Simulation summary

[HSE] BN (F-43m, no. 216), substitutional Mg on the B site (MgB), charge state +1, S = 1, approximately C_3v symmetry (remark: probably depends on the cell's size): total spin population on the B atoms = -0.04 electrons, total spin population on the Mg atoms = 0.04 electrons, total spin population on the N atoms = 2.00 electrons
[DD-PBE0 on HSE06 geometries] cubic diamond (C), B-B pair (BC–BC), q = -1, S = 1/2, approximately D3d symmetry: total spin population on the B atoms = 0.60 electrons, total spin population on the C atoms = 0.40 electrons
[PBEsol on HSE06 geometries] 3C-SiC, B-vacancy pair (BSi–VSi), 3C stacking, Q = -1 e, electron spin 1, symmetry ≈ Cs (remark: the ground state is unsure; may be spin-contaminated): total spin population on the B atoms = 0.00 electrons, total spin population on the C atoms = 1.86 electrons, total spin population on the Si atoms = 0.14 electrons
[PBEsol on HSE06 geometries] Si2N2O (Cmc21), B on Si's site next to P on Si's site, charge +1, spin 1/2, about C1 symmetry (remark: not fully relaxed): total spin population on the B atoms = -0.01 electrons, total spin population on the N atoms = 0.85 electrons, total spin population on the O atoms = 0.15 electrons, total spin population on the P atoms = 0.00 electrons, total spin population on the Si atoms = 0.00 electrons